ordered BeIn<sub>0.5</sub>Ga<sub>1.5</sub>SnAs<sub>4</sub> (P-4), donors: 5, acceptors: 5, bias: 0.3; HSE06 with spin-orbit coupling; computed excess of its least direct gap over that gap: 0.00 eV; density-of-states mass of the n side's electrons: 0.32 mₑ